First-principles data

Task: estimate the PBEsol result for diffusion of interstitial He in 3C-silicon carbide [F-43m, #216] (path: the lowest for long-range travel, charge 0) (remark: not checked against measurements).
Answer: lowest principal value of the saddle's elastic dipole less the ground state's orientation average (positive if it expands the crystal) -5.9 eV, middle principal value of the saddle's elastic dipole less the ground state's orientation average (positive if it expands the crystal) 6.7 eV and highest principal value of the saddle's elastic dipole less the ground state's orientation average (positive if it expands the crystal) 6.7 eV

Task: estimate the r2SCAN result for Si migration by the interstitial mechanism in HfO2 [Pca21] (path: the lowest for long-range travel along one line, charge 0) (remark: a rival form or path lies close; not checked against measurements).
Answer: lowest principal value of the saddle's elastic dipole less the ground state's orientation average (positive if it expands the crystal) 6.1 eV, middle principal value of the saddle's elastic dipole less the ground state's orientation average (positive if it expands the crystal) 13.8 eV and highest principal value of the saddle's elastic dipole less the ground state's orientation average (positive if it expands the crystal) 22.6 eV

Q: What does PBEsol give for diffusion of interstitial K in α-alumina (path: the lowest for long-range travel within one plane, charge +1) (remark: a rival form or path lies close; not checked against measurements)?
A: The lowest principal value of the saddle's elastic dipole less the ground state's orientation average (positive if it expands the crystal) is -12.2 eV, the middle principal value of the saddle's elastic dipole less the ground state's orientation average (positive if it expands the crystal) is -5.8 eV and the highest principal value of the saddle's elastic dipole less the ground state's orientation average (positive if it expands the crystal) is 9.1 eV.

Task: estimate the HSE06 result for diffusion of interstitial O in silicon (path: the lowest for long-range travel, charge 0) (remark: the same calculation in r2SCAN missed its lab check).
Answer: lowest principal value of the saddle's elastic dipole less the ground state's orientation average (positive if it expands the crystal) -9.3 eV, middle principal value of the saddle's elastic dipole less the ground state's orientation average (positive if it expands the crystal) -3.7 eV and highest principal value of the saddle's elastic dipole less the ground state's orientation average (positive if it expands the crystal) -0.8 eV